Task: estimate the r2SCAN result for ordered Mg0.5Zn0.5S in R3m, no. 160.
Answer: largest shear thickness coupling k2 1.7 %, largest clamped film e31f 0.25 C/m² and largest harvesting figure 0.95 GPa

Task: estimate the r2SCAN+rVV10 and r2SCAN result for AgAlTeSe in Cc, no. 9.
Answer: largest shear thickness coupling k2 2.6 %, largest clamped film e31f 0.24 C/m² and largest harvesting figure 0.7 GPa